Within r²SCAN+rVV10, AcAgTe2 [P-421m] is found to have a formation energy from the elements of -1.1 eV per atom.

Cu3S2 [P-421m] was studied in DFT (PBEsol), where its mean atomic volume equals 15 Å3/atom.

Li2Th(CN2)3 [P3112] was studied in r2SCAN meta-GGA, where its mean atomic volume equals 13 Å3/atom.

ThRe2SiC [Cmcm] was studied in r²SCAN, from the optical spectrum, where its intraband plasma frequency equals 3.05 eV.